Simulation summary

At the r2SCAN+rVV10 level, TmAu(110) on top of InSe(0001) [P-6m2] (remark: this method failed a lab check: work of separation) shows a work of separation of 1.40 J/m².
At the r2SCAN+rVV10 level, hexagonal C(0001) on top of InGaN2(010) [wurtzite (10-10)] (remark: this method failed a lab check: work of separation) shows a work of separation of 0.44 J/m².